Crystal & System & Method & Remark & Direct MPE electron capture cross section at room temperature (initial charge 0) [cm²] \\
\hline
4H-carborundum & oxygen-on-carbon substitution paired with a nitrogen-on-carbon substitution, h and k C sites, moment 1 μB for q = 0 and 0 μB for q = -1, metastable structure for q = -1 & HISS + one-dimensional multiphonon theory with HSE06 coupling & one charge is never the lowest (negative U); such values missed their lab check badly, and real capture can be far faster & 1.2e-15 \\